Crystal	Symmetry	Case	Theory	Result
As3Ge2PZn2	P1, #1	+1% uniaxial strain along [100]	DFT (r2SCAN)	maximum distance from As to its first-shell neighbors 2.536 Å; average Poisson strain -0.224 %
CuO6SeSr2	I4/m, #87	-	DFT (r2SCAN)	highest spin magnetic moment among all atomic sites 0.639 μB